{"formula": "C49-titanium disilicide", "case": "+4.5% shear, axes [100] and [010]", "xc": "DFT-LDA", "mean distance to the nearest neighbour [Å]": 2.467, "shortest distance from Si to its first shell of neighbours [Å]": 2.381, "longest distance from Si to its first shell of neighbours [Å]": 3.125}